Q: What does TASK give for a vacant O site near the amorphous Al2O3/monolayer WSe2 interface (4.9 Å into the amorphous Al2O3 from interface 2, at a site bonded to 3 Al) (remark: one site in one model; one charge is only metastable; not converged with the cell's size; a lower structure may be missing; the same calculation in HSE06 missed its lab check)?
A: The trap level E_t(+2/+1) measured from E_V of the WSe2 monolayer is 1.60 eV.